Calculations on Ge3Si (space group R3m) (-1% biaxial strain in the (0001) plane) with r²SCAN yield an energy relative to the unstrained cell of 2.963 meV/atom and a mean in-plane stress, positive in tension of -2.028 GPa.

With GGA-PBEsol, we obtain for Br5 Cs2 I1 Ti1 (space group I4mm) (-1% (110) biaxial strain) an energy relative to the unstrained cell of 0.381 meV/atom and a mean in-plane stress, positive in tension of -0.182 GPa.

Calculations on magnesium indium aluminum telluride (MgInAlTe4) (space group I-4) (uniaxial [100] strain of +2%) with r²SCAN+SOC yield an energy relative to the unstrained cell of 1.087 meV/atom and a uniaxial stress, positive in tension of 0.518 GPa.

With GGA-PBEsol, we obtain for As1 B5 P1 Sb3 (space group R3m) (+1.5% (10-10) biaxial strain) an energy relative to the unstrained cell of 6.293 meV/atom and a mean in-plane stress, positive in tension of 4.177 GPa.

With r²SCAN+D4, we obtain for cubic InN (+2.4% strain along [111], no Poisson relaxation) an energy relative to the unstrained cell of 6.795 meV/atom and a uniaxial stress, positive in tension of 5.946 GPa.

Calculations on Au2 Hg1 S3 Si1 Te1 (space group Cm) (biaxially strained by +2.25% in the (001) plane, cell otherwise fixed) with SCAN+rVV10 yield an energy relative to the unstrained cell of 4.991 meV/atom and a mean in-plane stress, positive in tension of 1.405 GPa.

Calculations on Ba2LaTaO6 (space group C2/m) (-3% biaxial strain in the (001) plane, other dimensions held) with DFT-LDA yield an energy relative to the unstrained cell of 28.67 meV/atom and a mean in-plane stress, positive in tension of -10.14 GPa.

With GGA-PBEsol, we obtain for rock-salt SnSe (space group Fm-3m) (+2.4% strain along [110], no Poisson relaxation) an energy relative to the unstrained cell of 4.392 meV/atom and a uniaxial stress, positive in tension of 2.184 GPa.

With rVV10, we obtain for hafnium platinum sulfide (Hf2PtS6) (space group P-3m1) (uniaxial [11-20] strain of -2%) an energy relative to the unstrained cell of 3.827 meV/atom and a uniaxial stress, positive in tension of -2.857 GPa.

Calculations on α-B (+1.2% (0001) biaxial strain) with OFR2 yield an energy relative to the unstrained cell of 3.251 meV/atom and a mean in-plane stress, positive in tension of 6.208 GPa.

Calculations on Be1 F1 H1 (space group I212121) (-1% (100) biaxial strain) with MS1 yield an energy relative to the unstrained cell of 0.865 meV/atom and a mean in-plane stress, positive in tension of -0.691 GPa.

With GGA-PBEsol, we obtain for MgCdSe2 (space group P-4m2) (-1.5% biaxial strain in the (100) plane) an energy relative to the unstrained cell of 2.758 meV/atom and a mean in-plane stress, positive in tension of -1.077 GPa.

Calculations on Al1 B1 Ga2 P4 (space group P3m1) (+1.5% (10-10) biaxial strain) with r²SCAN+rVV10+SOC yield an energy relative to the unstrained cell of 5.667 meV/atom and a mean in-plane stress, positive in tension of 3.287 GPa.

With r²SCAN+D3(BJ), we obtain for trigonal Se (space group P3121) (+1.5% uniaxial strain along [1-100], other dimensions held) (remark: doubtful: it relaxed to a cell whose proportions differ from the given one's by over 8%) an energy relative to the unstrained cell of 0.369 meV/atom and a uniaxial stress, positive in tension of 0.284 GPa.

Calculations on RuAl2 (space group I4/mmm) (+1.5% uniaxial strain along [001]) with N12 yield an energy relative to the unstrained cell of 1.763 meV/atom and a uniaxial stress, positive in tension of 2.686 GPa.

With Stillinger-Weber (force field), we obtain for ordered CdS0.6Te0.4 (space group I-4m2) (uniaxial [001] strain of -0.75%) an energy relative to the unstrained cell of 0.299 meV/atom and a uniaxial stress, positive in tension of -0.451 GPa.